Simulation summary

r2SCAN+rVV10 on rescaled r2SCAN geometries run on tantalum (Ta) [Im-3m, no. 229], P bound to a monovacancy, P at a site neighboring 14 Ta (remark: not checked against measurements) finished: Eb of interstitial P to the vacancy (no ZPE, Eb > 0 for attraction) = 3.95 eV, zero-point-corrected vacancy binding energy E_bind of interstitial P (ZPE from r2SCAN, positive when binding is favorable) = 4.01 eV
r2SCAN meta-GGA run on AlN₂Ti [I4₁/amd, no. 141], bound P–vacancy pair, with the vacancy on the Al site,, P neighboring 3 N, after a single Ti hop from its own site to one normally held by Al (remark: not checked against measurements; the small cell strains the interstitial, raising its energy; the lone vacancy reconstructs, with one Ti atom moved from its own site to a site of Al) finished: Eb of interstitial P to the vacancy (no ZPE, Eb > 0 for attraction) = 3.61 eV, ZPE-corrected binding energy of interstitial phosphorus to the vacancy (positive for attraction) = 3.63 eV
PBEsol on rescaled r2SCAN geometries run on TaSi2 [P6222], P trapped at a vacancy of Si, P next to 5 Ta and 7 Si (remark: not checked against measurements) finished: Eb of interstitial P to the vacancy (no ZPE, Eb > 0 for attraction) = 6.23 eV, zero-point-corrected vacancy binding energy E_bind of interstitial P (ZPE from r2SCAN, positive when binding is favorable) = 6.25 eV
r2SCAN meta-GGA run on niobium trialuminide (NbAl₃) [I4/mmm, no. 139], bound P–vacancy pair, with the vacancy on the Nb site,, P at a site neighboring 8 Al (remark: not checked against measurements) finished: Eb of interstitial P to the vacancy (no ZPE, Eb > 0 for attraction) = 3.72 eV, ZPE-corrected binding energy of interstitial phosphorus to the vacancy (positive for attraction) = 3.74 eV
PBEsol on rescaled r2SCAN geometries run on tungsten carbide (WC) [P-6m2, no. 187], bound P–vacancy pair, with the vacancy on the W site,, 3 C and 1 W around the phosphorus atom (remark: not checked against measurements; the small cell strains the interstitial, raising its energy) finished: Eb of interstitial P to the vacancy (no ZPE, Eb > 0 for attraction) = 7.15 eV, zero-point-corrected vacancy binding energy E_bind of interstitial P (ZPE from r2SCAN, positive when binding is favorable) = 7.20 eV